Simulation summary

## BeCs2SiS4 (Imm2, orthorhombic)
PBE results
ρ: 2.98 g/cc
formation energy ΔEcp relative to the most competing phases: 6 meV/atom
energy of cohesion: 3.90 eV per atom

## GaOBr (Pca2_1, orthorhombic)
r²SCAN+rVV10 results
computed minimum direct band gap: 2.48 eV

## CsMo2F7 (P4/mmm)
r²SCAN+U results
maximum local moment m_max: 1.68 μB
μ0M: 0.00 T
energy gain of the FM state over the most stable alternative spin configuration: -68 meV per magnetic atom

## SnMgN2 (Pna2_1, orthorhombic)
r²SCAN results
ρ: 5.10 g/cc
formation energy ΔEcp relative to the most competing phases: -111 meV/atom
energy of cohesion: 4.14 eV per atom